Calculated properties

P-type conduction in Ga4SnSb2Te [I-42m] was studied in HSE06 + SOC, where its Seebeck coefficient at 900 K (doping 1e+18 per cm³) equals 296 μV/K, its Seebeck coefficient at 900 K (doping 1e+19 per cm³) equals 364 μV/K, its Seebeck coefficient at 900 K (doping 1e+20 per cm³) equals 190 μV/K and its Seebeck coefficient at 900 K (doping 1e+21 per cm³) equals 79 μV/K.
MnSbSe4 [P2/m] was studied in r2SCAN+rVV10, where its rms displacement at 298 K (Mn, a) equals 0.120 Å, its rms displacement at 298 K (Mn, b) equals 0.090 Å, its rms displacement at 298 K (Mn, c) equals 0.086 Å, its rms displacement at 298 K (Sb, a) equals 0.134 Å, its rms displacement at 298 K (Sb, b) equals 0.088 Å and its rms displacement at 298 K (Sb, c) equals 0.091 Å.
Ca2MnN3 [P-1] (at 600 K) was studied in r2SCAN, where its median free path (heat carriers) equals 7.2 nm, its median speed (heat carriers) equals 3.6 km/s and its median lifetime (heat carriers) equals 1.8 ps.
IrS2 [Pnma] was studied in r2SCAN + SOC (remark: The undoped crystal's own electrons and holes change the coefficient by 10 μV/K or more up to 10¹⁸ per cm³ at 600 K and up to 10²⁰ at 900 K, and the second set's often at heavier doping and lower temperature too. Those values hang on the gap, and on giving electrons and holes the same relaxation time. r2SCAN usually makes a gap too narrow. HSE06 gives these bands a gap of 1.11 eV), where its undoped carriers of each sign (300 K) equals 6.1e+14 per cm³, its undoped carriers of each sign (600 K) equals 8.9e+17 per cm³ and its undoped carriers of each sign (900 K) equals 1.4e+19 per cm³.
Within r2SCAN + SOC, holes in CuGaO2 [Pna21] (remark: The undoped crystal's own electrons and holes change the coefficient by 10 μV/K or more up to 10²⁰ per cm³ at 600 K and up to 10²¹ at 900 K, and the second set's often at heavier doping and lower temperature too. Those values, of which some even have their sign reversed, hang on the gap, and on giving electrons and holes the same relaxation time. r2SCAN usually makes a gap too narrow. HSE06 gives these bands a gap of 1.53 eV; The holes are so heavy that they may hop rather than move in bands, which the calculation assumes) is found to have a Seebeck coefficient at 300 K (doping 1e+18 per cm³) of 851 μV/K, a Seebeck coefficient at 300 K (doping 1e+19 per cm³) of 659 μV/K, a Seebeck coefficient at 300 K (doping 1e+20 per cm³) of 461 μV/K and a Seebeck coefficient at 300 K (doping 1e+21 per cm³) of 262 μV/K.
Within r2SCAN + SOC, p-type conduction in Ba2Pt3O8 [C2/m] (remark: The undoped crystal's own electrons and holes change the coefficient by 10 μV/K or more up to 10¹⁸ per cm³ at 900 K, and the second set's often at heavier doping and lower temperature too. Those values hang on the gap, and on giving electrons and holes the same relaxation time. r2SCAN usually makes a gap too narrow. HSE06 gives these bands a gap of 2.56 eV) is found to have a Seebeck coefficient at 600 K (doping 1e+18 per cm³) of 703 μV/K, a Seebeck coefficient at 600 K (doping 1e+19 per cm³) of 504 μV/K, a Seebeck coefficient at 600 K (doping 1e+20 per cm³) of 307 μV/K and a Seebeck coefficient at 600 K (doping 1e+21 per cm³) of 119 μV/K.
Within r2SCAN + SOC, electron carriers in ordered Sr3.5Ca0.5PdO6 [R32] is found to have a highest power factor over relaxation time (300 K) of 19 ×10¹⁰ W/(m K² s), a highest power factor over relaxation time (600 K) of 25 ×10¹⁰ W/(m K² s) and a highest power factor over relaxation time (900 K) of 24 ×10¹⁰ W/(m K² s).
Cu2CdSiTe2S2 [Fmm2] was studied in r2SCAN, where its hole Frohlich coupling equals 0.660, its hole polaron binding equals 16 meV, its hole polaron mass equals 0.65 m_e and its mean longitudinal polar phonon equals 24 meV.